Computed values

r²SCAN on r²SCAN+rVV10 geometries run on bare Mo(110) surface, surface Mo atom (bonded to 10 Mo, and to C of the adsorbate; level with the adsorbate-free surface's top heavy atom) beside intact adsorbed CO, coverage 0.89 per nm² finished: ground-state QTAIM charge of Mo = 0.32 e, Bader charge of Mo with the core hole (hole charge included) = -0.15 e